Computed values

* trigonal ordered Hf0.5Ti1.5Al (P-3m1, No. 164), Pb-on-Al substitution, 1 in 12: HSE06 substitution energy E_sub 0.74 eV